Task: estimate the r2SCAN meta-GGA result for Na2CuScF7 [Pnma] (at 300 K).
Answer: lattice thermal conductivity 1.4 W/(m K), isotopically pure lattice thermal conductivity 1.4 W/(m K), lattice thermal conductivity in 100 nm grains 1.3 W/(m K), lattice thermal diffusivity 0.49 mm²/s, isochoric heat capacity 2.86 MJ/(m³ K) and heat capacity weighted anharmonic linewidth percent of frequency 7.8

Task: estimate the r2SCAN + SOC result for hole transport in NbSe2Cl2 [No. 2] (remark: The undoped crystal's own electrons and holes change the coefficient by 10 μV/K or more up to 10¹⁸ per cm³ at 900 K, and the second set's often at heavier doping and lower temperature too. Those values hang on the gap, and on giving electrons and holes the same relaxation time. r2SCAN usually makes a gap too narrow. HSE06 gives these bands a gap of 1.87 eV).
Answer: Seebeck coefficient at 300 K (doping 1e+18 per cm³) 666 μV/K, Seebeck coefficient at 300 K (doping 1e+19 per cm³) 468 μV/K, Seebeck coefficient at 300 K (doping 1e+20 per cm³) 271 μV/K and Seebeck coefficient at 300 K (doping 1e+21 per cm³) 91 μV/K

Q: What does r2SCAN+U+rVV10 give for VCl3 [No. 2] (absolute temperature 300 K)?
A: The median speed (heat carriers along the best direction) is 2.2 km/s and the median lifetime (heat carriers along the best direction) is 7.5 ps.

Q: What does HSE06 + SOC give for hole transport in Mg3(AsO4)2 [No. 14] (remark: The holes are so heavy that they may hop rather than move in bands, which the calculation assumes)?
A: The Seebeck coefficient at 600 K (doping 1e+18 per cm³) is 865 μV/K, the Seebeck coefficient at 600 K (doping 1e+19 per cm³) is 667 μV/K, the Seebeck coefficient at 600 K (doping 1e+20 per cm³) is 468 μV/K and the Seebeck coefficient at 600 K (doping 1e+21 per cm³) is 268 μV/K.

Q: What does r2SCAN meta-GGA give for Mn2FeGe5 [No. 118] (absolute temperature 300 K)?
A: The frequency below which heat is carried in 100 nm grains (50%) is 60 cm-1 and the frequency below which heat is carried in 100 nm grains (90%) is 219 cm-1.

Q: What does r2SCAN meta-GGA give for Sm4Si2O7S3 [No. 141]?
A: The vibrational free energy (50 K) is 67 meV/atom, the vibrational free energy (100 K) is 65 meV/atom, the vibrational free energy (200 K) is 53 meV/atom, the vibrational free energy (298 K) is 34 meV/atom, the vibrational free energy (600 K) is -60 meV/atom and the vibrational free energy (1000 K) is -240 meV/atom.

Task: estimate the r2SCAN meta-GGA result for Y2ScAlO6 [P21/c].
Answer: rms displacement along one axis at 298 K (Y) 0.065 Å, rms displacement along one axis at 298 K (Sc) 0.059 Å, rms displacement along one axis at 298 K (Al) 0.059 Å and rms displacement along one axis at 298 K (O) 0.072 Å

Task: estimate the r2SCAN and r2SCAN+rVV10 result for CuCdAlTe3 [No. 8] (remark: signs depend on the cell's orientation).
Answer: Pockels coefficient (r62) 2.09 pm/V, Pockels coefficient (r23) -1.78 pm/V, Pockels coefficient (r51) 0.53 pm/V and Pockels coefficient (r13) 0.26 pm/V

Task: estimate the r2SCAN+U result for NiNb2O6 [No. 150] (absolute temperature 600 K).
Answer: cubic forces at classical thermal displacements percent of harmonic 21, four phonon percent of heat carrying phonons scattering 12 and tunnelling percent of conductivity 45

Q: What does r2SCAN meta-GGA give for Cs2MgFe(CN)6 [Fm-3m]?
A: The highest polar longitudinal frequency is 2149 cm-1.

Q: What does r2SCAN meta-GGA give for Y2Ti2O7 [No. 12]?
A: The vibrational free energy (50 K) is 67 meV/atom, the vibrational free energy (100 K) is 66 meV/atom, the vibrational free energy (200 K) is 56 meV/atom, the vibrational free energy (298 K) is 40 meV/atom, the vibrational free energy (600 K) is -48 meV/atom and the vibrational free energy (1000 K) is -219 meV/atom.

Q: What does r2SCAN meta-GGA give for cubic perovskite CsCaF3 [No. 221]?
A: The rms displacement along one axis at 0 K (Cs) is 0.045 Å, the rms displacement along one axis at 0 K (Ca) is 0.046 Å and the rms displacement along one axis at 0 K (F) is 0.073 Å.

Task: estimate the r2SCAN meta-GGA result for double perovskite Ca2MgWO6 (absolute temperature 300 K).
Answer: lattice thermal conductivity 5.1 W/(m K), isotopically pure lattice thermal conductivity 5.1 W/(m K), lattice thermal conductivity in 100 nm grains 3.6 W/(m K), lattice thermal diffusivity 1.9 mm²/s, isochoric heat capacity 2.75 MJ/(m³ K) and heat capacity weighted anharmonic linewidth percent of frequency 2.1

Q: What does r2SCAN meta-GGA give for Ba5Os3O15Cl [No. 185]?
A: The highest phonon frequency is 942 cm-1, the highest longitudinal phonon frequency at gamma is 942 cm-1, the mean phonon frequency is 319 cm-1, the Debye temperature of the mean phonon frequency is 612 K, the widest phonon gap is 145 cm-1 and the zero point energy is 59.3 meV/atom.

Q: What does r2SCAN+U give for CrGeMoO6 [No. 102] (remark: without LO-TO splitting)?
A: The highest zone-center phonon is 815 cm-1.

Task: estimate the r2SCAN+U result for FeP2O6 [C2/c] (remark: has imaginary modes; without LO-TO splitting).
Answer: highest zone-center phonon 1321 cm-1

Task: estimate the r2SCAN meta-GGA result for Ba2Zn2O2TeSe [No. 156].
Answer: formation energy -1.90 eV/atom

Q: What does r2SCAN + SOC give for mobile electrons in ordered Bi2Se2.5S0.5 [No. 12] (remark: The undoped crystal's own electrons and holes change the coefficient by 10 μV/K or more up to 10¹⁹ per cm³ at 300 K, up to 10²⁰ at 600 K and up to 10²⁰ at 900 K, and the second set's often at heavier doping and lower temperature too. Those values hang on the overlap, and on giving electrons and holes the same relaxation time. r2SCAN can close a real gap. HSE06 gives these bands a gap of 0.07 eV)?
A: The Seebeck coefficient at 600 K (doping 1e+18 per cm³) is -65 μV/K, the Seebeck coefficient at 600 K (doping 1e+19 per cm³) is -70 μV/K, the Seebeck coefficient at 600 K (doping 1e+20 per cm³) is -94 μV/K and the Seebeck coefficient at 600 K (doping 1e+21 per cm³) is -39 μV/K.

Task: estimate the r2SCAN+rVV10 and r2SCAN result for Hg3(BO3)2 [No. 167].
Answer: strongest infrared line 1279 cm-1, strongest infrared line's intensity 3138 km/mol, total infrared intensity 7583 km/mol and highest polar longitudinal frequency 1359 cm-1

Task: estimate the r2SCAN meta-GGA result for Li2ZnSiO4 [No. 31] (remark: signs depend on the cell's orientation).
Answer: electrons' part of the Pockels coefficient (r33) -0.34 pm/V, electrons' part of the Pockels coefficient (r23) 0.15 pm/V, electrons' part of the Pockels coefficient (r13) 0.01 pm/V, electrons' part of the Pockels coefficient (r42) 0.14 pm/V and electrons' part of the Pockels coefficient (r51) 0.01 pm/V

Q: What does r2SCAN meta-GGA give for wurtzite BeSe [No. 186]?
A: The volume is 17.2 Å³/atom.

Q: What does r2SCAN+rVV10 give for CdPtCl6 [No. 163] (absolute temperature 300 K)?
A: The lattice thermal conductivity (a) is 1.8 W/(m K), the lattice thermal conductivity (b) is 1.8 W/(m K) and the lattice thermal conductivity (c) is 0.63 W/(m K).

Q: What does HSE06 hybrid DFT give for Na2UTeO7 [No. 40]?
A: The electronic permittivity is 3.41, the refractive index is 1.85, the birefringence is 0.075, the reflectance below the gap is 0.088 and the electronic polarisability is 15.7 Å³ per formula unit.

Q: What does r2SCAN+rVV10 give for Rb2AgCl3 [No. 62]?
A: The calculated least direct gap is 3.49 eV.